Nb3WO8 (P2/m), at 20 GPa by PBE -> longest O–neighbour distance in the first coordination sphere 2.052 Å, relative change in volume ΔV/V_0 -8.749 %
Ge2N2O (Cmc21), +1% biaxial strain in the (001) plane by PBEsol -> longest O–neighbour distance in the first coordination sphere 1.771 Å, ε_⊥ (normal to the (001) plane) -0.211 %
Zn2CdMgO4 (Amm2, orthorhombic), +2.4% isotropic strain within the (001) plane by PBE -> longest O–neighbour distance in the first coordination sphere 2.268 Å, ε_⊥ (normal to the (001) plane) -2.298 %
ordered Zr0.5Ti0.5O2 (Cm, monoclinic), +1% isotropic strain within the (001) plane by PBEsol -> longest O–neighbour distance in the first coordination sphere 2.413 Å, ε_⊥ (normal to the (001) plane) -0.796 %